AM05 predicts that v_Th^{0} in tetragonal Th2N2Se (I4/mmm) (25-atom cell, μ_i = μ_i(pure element)) (remark: doubtful: it includes the strain energy of another functional's geometry) has a ΔE_f of 12.03 eV.
rev-vdW-DF2 predicts that rhombohedral GeSb2Se4 (R3m) has an E_f of -0.25 eV atom⁻¹.